r2SCAN gives In2Ti2O7 in C2/m (at 600 K) an a-axis phonon thermal conductivity κ_ph of 3.4 W/m·K, a κ_lat (b axis) of 3.0 W/m·K and a κ_L along c of 3.1 W/m·K.
r2SCAN+U predicts that MoSi2O6 in C2/c (remark: has imaginary modes; without LO-TO splitting) has a highest Γ-point phonon frequency of 1125 cm^-1.
r2SCAN predicts that A-type europium(III) oxide in P-3m1 has an average on-site IFC (Eu) of 210 N/m and an average on-site IFC (O) of 127 N/m.
HSE06 predicts that n-type carriers in PrRh3C in Pm-3m has a thermopower at room temperature for a doping level of 1e+18 cm⁻³ of -5 uV/K, a thermopower at room temperature for a doping level of 1e+19 cm⁻³ of -5 uV/K, a thermopower at room temperature for a doping level of 1e+20 cm⁻³ of -5 uV/K and a thermopower at room temperature for a doping level of 1e+21 cm⁻³ of -5 uV/K.
r2SCAN+rVV10 gives SrGaAlTe4 in P4/nbm (remark: without LO-TO splitting) a highest Γ-point phonon frequency of 332 cm^-1.
r2SCAN gives Ag2BeSnS4 in I-42m an E_hull of 36 meV/atom, a cohesive energy per atom of 3.59 eV per atom, a density of 4.63 g/cm3 and an E_form (SOC) of -0.508 eV per atom.
r2SCAN gives beta-cuprous aluminum tetrachloride a powder SHG coefficient of 0.84 pm/V, a largest second-harmonic generation d coefficient for all-parallel polarisations of 1.60 pm/V and a Miller δ of 0.103 pm/V.
r2SCAN and r2SCAN+rVV10 predicts that Ba3InS4Cl in I4/mcm has a static k value of 16.9.
HSE06 + spin-orbit coupling predicts that n-type carriers in ScAl2F9 in P-3m1 (remark: The electrons are so heavy that they may hop rather than move in bands, which the calculation assumes) has a maximum S²σ/τ at room temperature of 8.9 ×10¹⁰ W/(m K² s), a maximum S²σ/τ at 600 K of 7.1 ×10¹⁰ W/(m K² s) and a maximum S²σ/τ at 900 K of 5.4 ×10¹⁰ W/(m K² s).
r2SCAN+rVV10 gives MnAl2Te4 in I-4 (temperature: 600 K) a 50% quantile of the κ_L-weighted phonon frequency distribution of 32 cm^-1 and a 90% quantile of the κ_L-weighted phonon frequency distribution of 74 cm^-1.
r2SCAN+U predicts that Mg6CoMnO8 in P4/mmm (temperature: 600 K) has a single-grain lattice thermal conductivity κ_l (a axis, 100 nm grain) of 7.3 W/m·K, a lattice thermal conductivity along the b axis within a single 100 nm grain of 7.3 W/m·K and a grain-interior phonon thermal conductivity parallel to c at 100 nm grain size of 6.9 W/m·K.
r2SCAN+rVV10 gives PbSnTe2 in R3m a heat capacity per unit mass at room temperature of 0.171 J g⁻¹ K⁻¹.
r2SCAN+rVV10 gives palladium phosphide sulfide (PdPS) in Pbcn (temperature: 300 K) a single-grain lattice thermal conductivity κ_l (a axis, 100 nm grain) of 1.2 W/m·K, a lattice thermal conductivity along the b axis within a single 100 nm grain of 12 W/m·K and a grain-interior phonon thermal conductivity parallel to c at 100 nm grain size of 15 W/m·K.
r2SCAN gives barium calcium tungstate (Ba2CaWO6) in I4/m a phonon cutoff frequency of 829 cm^-1, a DOS-weighted average phonon frequency ω_av of 296 cm^-1, a Debye temp. (from avg. phonon frequency) of 567 K, a widest phononic band gap of 114 cm^-1, an energy of zero-point lattice vibrations of 55.0 meV/atom and a specific isochoric heat capacity c_v at T = 298 K of 0.342 J g⁻¹ K⁻¹.
r2SCAN predicts that CdBeSe2 in Pmn2_1 (remark: signs depend on the cell's orientation) has a piezoelectric strain constant d15 of 0.4 pC/N, a piezoelectric strain constant d24 of 3.3 pC/N, a piezoelectric strain constant d31 of 0.2 pC/N, a piezoelectric strain constant d32 of 0.6 pC/N and a piezoelectric strain constant d33 of -1.7 pC/N.
r2SCAN gives Li4Ta3NbO12 in R3 a n (E ⊥ c) of 2.175 and a refractive index for light polarized along the c axis of 2.170.